Simulation summary

- amorphous In-Ga-Zn oxide (In:Ga:Zn = 1:2:1), O atom (bonded to 1 In, 1 Ga and 1 Zn at 1.82 to 2.10 Å), defect-free, quenched sample 3: r2SCAN with semicore states (remark: such values missed their lab check; a learned potential made the glass) ¹⁷O NMR quadrupolar coupling parameter C_Q 4.58 MHz
- gas-phase reaction Zr(OSiMe3)4 → Zr(OSiMe3)3 + OSiMe3: r2SCAN-D4//PBE0-D3(BJ) (remark: not checked against measurements) BDE at 298 K 541.6 kJ/mol
- an O vacancy near the interface of amorphous Al2O3 on amorphous In3GaZn2O8, 0.6 Å into the amorphous In3GaZn2O8 from interface 2, total charge +2, reaction: H in the O vacancy + H on a nearby anion → the vacancy + H2: HSE06 + transition-state theory with a kT/h prefactor (remark: one path at one site in one model; the reactants have a lower arrangement; not checked against measurements) log10(k_forward [s⁻¹]), ZPE included, at 125 °C -0.5, log10(k_forward [s⁻¹]), ZPE included, at 400 °C 5.2
- quartz-type GeO₂, Cuᵢ: HSE (remark: a lower state may be missing; a less sure level; may be too deep; less sure for a partly filled d or f shell; the host's gap may be too narrow; this method missed its lab check) (+/0) charge transition level above the VBM 5.62 eV, (+/0) charge transition level below the CBM 0.24 eV
- clean GaAs(110) surface, C atom (bonded to H and 2 C; one of 3 alike) of intact adsorbed pyridine, adsorbed at an areal density of 0.74/nm²: PBEsol ΔSCF on r2SCAN+rVV10 geometries (remark: not checked against measurements; less sure, as electrons probably drifted into a level that the hole pulls down) core-level C 1s binding-energy shift (relative to C bonded to H and 2 C in gaseous pyridine, 1.39 and 1.39 Å from its heavy neighbours) -0.45 eV
- single Pt_Mo defect on a site 4.0 Å under the stepped (321) surface of Mo: rev-vdW-DF2 Δz of Pt from the topmost clean-surface atoms (positive outward) -3.94 Å, off-centre displacement of the platinum atom 0.08 Å, r(Pt–nearest Mo) 2.73 Å, AIM atomic charge q_Pt -1.20 e, maximum host-atom displacement 0.10 Å
- polar orthorhombic (Pca21) HfO2 with La on 6.25% of the cation sites and compensating vacancies on 1.56% of the O sites, (111) film at 0% biaxial strain, one quasi-random Hf30La2O63 cell, single domain, axis 1 the long one and 3 along the polarization as counted from fluorite: GGA-PBEsol (remark: not checked against measurements) stiffness coefficient C44 85 GPa, stiffness coefficient C55 79 GPa, stiffness coefficient C66 113 GPa
- gaseous SnMe2F, name: fluorodimethyltin: ωB97M-V//ωB97X-D3(BJ) Sn 5p component of the MO emptied upon vertical ionization 48 %, Sn 5s component of the MO emptied upon vertical ionization 19 %, C 2p component of the MO emptied upon vertical ionization 17 %, F 2p component of the MO emptied upon vertical ionization 5 %, H 1s component of the MO emptied upon vertical ionization 5 %, fraction of the vertically ionized orbital outside the occupied free-atom shells 4 %
- gaseous Ni(CO)2(NMe3), name: dicarbonyl(trimethylamine)nickel: PBE0-D3(BJ)//ωB97X-D3(BJ) (remark: not checked against measurements; the double hybrid and the other functionals disagree; more diffuse functions might bind the anion more; the ion is at best metastable; a dipole-bound anion wouldn't show in this basis) EA_adiab 0.04 eV
- SiCl3CH2CHCH2 adsorbed on Si-terminated IrSi(011) (axes b < a < c): rev-vdW-DF2 (remark: this method missed its lab check) adsorbate binding energy (negative = attractive) -1.31 eV, energy of formation from CH₄(g), SiH₄(g), HCl(g) and H₂(g) -0.88 eV
- fluorinated wurtzite-phase ZnO(101̄0) in a rearranged configuration with surface fluorine, at an adsorbed HF loading of 3.0/nm², removal of one surface atom as H2O(g), in-plane supercell area: 1.34 nm2: r2SCAN+rVV10 (remark: not checked against measurements; a rebuilt layer, which a real surface needn't reach; an upper bound) minimum removal energy over the sites sampled, any ligands coming from the surface 2.36 eV
- a-InGaZnO (In:Ga:Zn = 3:1:1), In atom (bonded to 5 O; to 6 O without the defect; 2.33 Å from the defect) at an O vacancy (charge +2; the missing O was bonded to 2 In and 2 Zn; nearest metals In at 2.2 Å, In at 2.3 Å, Zn at 2.4 Å, Zn at 2.8 Å and Zn at 3.0 Å): r²SCAN (remark: not checked against measurements; a learned potential made the glass; without the cell's charged background, about 0.2 eV higher per unit of positive charge; with the core hole its sign may differ) initial-state In 1s core-level binding energy shift relative to the In average in the defect-free film 0.34 eV, initial-state In 1s core-level shift (CLS) from the same atom's binding energy in the pristine structure 0.35 eV
- two-atom system of uncharged Hf and Ir in free space, b = 0 trajectory on the lowest electronic state found, as a function of relative translational energy: scalar-relativistic PBE0 (remark: not checked against measurements) distance of closest approach at 300 eV 0.980 Å, distance of closest approach at 1000 eV 0.759 Å, distance of closest approach at 3000 eV 0.578 Å
- LaPdSb₂ (P4/nmm), r2SCAN-relaxed structure: LAK (remark: without dispersion, so weakly bound layers or chains may lie too far apart) ⟨vF⟩ 5.23 ×10⁵ m/s
- bare Ru(0001), reaction C4H10N* + H2O → BuNH2 + OH* at a full inhibitor layer of butylamine (bound by BuNH2 → C4H10N* + ½ H2; 2.5 per nm²), 1.57 nm² cell: optB88-vdW//r2SCAN+rVV10 (remark: r2SCAN+rVV10 missed its lab check on layers' densities and losses) ΔE, separated reactants → adsorbed products -0.96 eV, reaction energy between isolated reactants and isolated products 0.32 eV, product desorption energy 1.29 eV
- clean GaN(101̄0) surface, C atom (bonded to 3 H and C) of intact adsorbed EtOH, adsorbed at an areal density of 1.01/nm²: PBEsol ΔSCF on r2SCAN+rVV10 geometries (remark: not checked against measurements; at best metastable, as a reacted form is lower) core-level C 1s binding-energy shift (relative to C bonded to 3 H and C in gaseous EtOH) -0.74 eV
- dissociation of Al(N(CH₃)₂)(C₂H₅)₂* into Al(C₂H₅)₂* and N(CH₃)₂* on Al-terminated Al₃Ti(110): RPBE//rev-vdW-DF2 forward barrier Ea,fwd, referenced to the adsorbed reactant 1.00 eV, transition-state energy relative to the gas-phase reactant 0.56 eV
- amorphous SiO₂ surface model (OH coverage = 4.1 nm⁻²), band of the bend of OH bonded to Si (the highest in wavenumber of 3 such; one mode per cell) at the reacting site before the step O-H* + SiH3(NiPr2) → O-SiH3* + HNiPr2, slab model with a cell area of 1.5 nm²: r2SCAN+rVV10 (remark: not checked against measurements; one small patch, and a learned potential made the glass) IIR per cell (E ⊥ surface) 27 km/mol
- on W(110), the step W((CH₃)₃CN)(a) → W(a) + (CH₃)₃CN(a): harmonic transition-state theory on RPBE//rev-vdW-DF2 (remark: the saddle has no imaginary mode on a rigid slab; the path may not begin at the reactant's pose) log10(k_rev/s⁻¹) at 300 °C, per site at unit coverages 2.1
- one HF molecule on free-standing monolayer h-BN with a divacancy: r2SCAN+rVV10 (remark: r2SCAN+rVV10 missed its lab check on the few such cases measured; bonds of the sheet break open; one such state, which may not be the lowest) energy relative to the free gas (dissociated and chemisorbed) -5.67 eV
- H-transfer step from adsorbed CCHCHCCHCHC to the Rh(211) surface, CCHCHCCHCHC* → CCHCHCCHCC* + H*: harmonic transition-state theory on rev-vdW-DF2 (remark: this method missed its lab check on barriers) log10 of the forward rate constant in s⁻¹ at 200 °C 2.0, log10 of the forward rate constant in s⁻¹ at 300 °C 4.0, log10 of the forward rate constant in s⁻¹ at 400 °C 5.4, log10(k_rev/s⁻¹) at 300 °C, per site at unit coverages 7.9
- clean copper (111) surface, reaction Hf(NMe2)4 → C8H23HfN4* + H* (by C-H scission; Hf(NMe2)4 = tetrakis(dimethylamido)hafnium) at a full inhibitor layer of butyl(dimethylamino)dimethylsilane (bound by SiMe2(nBu)(NMe2) → SiC8H20N* + ½ H2; 1.3 per nm²), less one molecule per cell,, 1.48 nm² periodic slab model: r2SCAN+rVV10 Bader charge on the reacting Cu atom in the transition state 0.05 e, Bader charge on the reacting C atom in the transition state 0.59 e, Bader charge on the reacting H atom in the transition state -0.26 e
- anatase TiO₂, V_Ti, ground-state configuration in each charge state: r²SCAN (remark: not checked against measurements) minimum principal component of the elastic dipole tensor, charge state -4, Fermi level at the valence band maximum (positive for expansion) -4.0 eV, intermediate principal value of the elastic dipole tensor (positive = expansive) for charge state -4, Fermi level at the VBM 15.9 eV, P_max(q = -4, EF = E_VBM), largest eigenvalue of the elastic dipole tensor (positive = expansion) 15.9 eV
- gas-phase reaction MoO2HI → MoO2 + HI: PBE0-D3(BJ) (remark: not checked against measurements; the saddle lies below the separated products; the products need a change of spin) ΔH^‡(298 K), single step 246.0 kJ/mol, entropy of activation at 298 K and 1 bar (one step) 19 J/(mol K)
- a-InGaZnO (In:Ga:Zn = 5:1:6), Zn atom (bonded to 4 O; 3.87 Å from the defect) at an O vacancy (charge 0; the missing O was bonded to 3 In and 1 Zn; nearest metals In at 1.5 Å, Zn at 1.8 Å, In at 2.3 Å, In at 2.9 Å and Zn at 3.3 Å): r²SCAN (remark: such values missed their lab check; a learned potential made the glass) QCC C_Q for Zn-67 -12.6 MHz, η (EFG) 0.75
- an extra K atom in amorphous LaAlO3, charge +1, Fermi level at mid-gap, mean over cells' lowest sites: r2SCAN+rVV10 on r2SCAN geometries (remark: not checked against measurements; a learned potential made the glass) insertion energy relative to bulk K -1.08 eV, dissolution energy with respect to a free K atom -1.99 eV
- isolated Ru atom on defective free-standing ML GaSe (one V_Se, upper face), at the highest point of the minimum-energy path through the sheet: r2SCAN+rVV10 (remark: the highest hop lies on one face, not in the crossing) Δz from the sheet mid-plane (positive upward) -3.64 Å, Bader effective charge of Ru, positive for electron loss 0.42 e, Ru magnetic moment (Hirshfeld) 2.48 μB, total magnetic moment 4 μB, shortest Ru–Se interatomic distance 2.47 Å, E_def of the sheet 0.92 eV
- initially bare amorphous InGaZnO₄ surface after substitution of 2 Br for each of 0.9 O atoms per nm², reaction O(surface) + 2 HBr(g) → 2 Br(surface) + H2O(g), in-plane supercell area: 1.16 nm2: r2SCAN+rVV10 (remark: not checked against measurements; one patch of a glass that a learned potential made) integral reaction energy at this coverage, averaged from zero coverage -3.45 eV
- bare TiN(100), reaction Ru(C6H6)(chd) → Ru(chd)* + C6H6* (Ru(C6H6)(chd) = (benzene)(1,3-cyclohexadiene)ruthenium) at a full inhibitor layer of butanethiol (bound by BuSH → C4H9S* + ½ H2; 5.6 per nm²), 1.78 nm² cell: optB88-vdW//r2SCAN+rVV10 (remark: not checked against measurements; from a constrained structure, not a true saddle; the inhibitors move aside, over an unknown barrier; the reference layer relaxed to a lower form) TS energy relative to separated reactants 5.86 eV, change in transition-state energy due to the inhibitor (inhibited − uninhibited, most favorable site on each) 6.84 eV
- Si(100)(2×1)-Cl, one Cl atop each dimer atom, etch step (*Si)2GeCl2 + HCl(g) → (*Si)GeCl3 + *SiH (HCl breaking the Ge-Si back bond; once the site has reacted with 1 Cl2; Ge in place of the reacting Si atom), in-plane supercell area: 1.18 nm2: transition-state theory on HSE06-D3(BJ)//r2SCAN+rVV10 (remark: r2SCAN+rVV10 missed its lab check on barriers; a lower path may exist; includes the strain of a crowded layer) log10(rate/s⁻¹) per free site, from the gas at 1 Torr and 25 °C -21.5, log10(rate/s⁻¹) per free site, from the gas at 1 Torr and 250 °C -11.2, log10(rate/s⁻¹) per free site, from the gas at 1 Torr and 600 °C -5.6, common logarithm of the elementary-step rate constant in s⁻¹ at 25 °C, referenced to the adsorbed state -16.9, common logarithm of the elementary-step rate constant in s⁻¹ at 250 °C, referenced to the adsorbed state -4.9, common logarithm of the elementary-step rate constant in s⁻¹ at 600 °C, referenced to the adsorbed state 1.4
- gaseous Hf(OSi(NH2)3)(N(CH3)2)2Cp: ωB97X-D3(BJ) magnitude of the dipole moment 1.15 D
- antipolar orthorhombic (Pbca) Hf0.5Zr0.5O2 with Ti on 6.25% of the cation sites, clamped to the polar phase's (111) plane at -1% biaxial strain, in its own lowest orientation, one quasi-random Hf15Zr15Ti2O64 cell: GGA-PBEsol (remark: not checked against measurements) shortest edge length of the pseudo-cubic unit cell 4.976 Å, middle pseudocubic lattice parameter 5.028 Å, longest pseudocubic axis 5.204 Å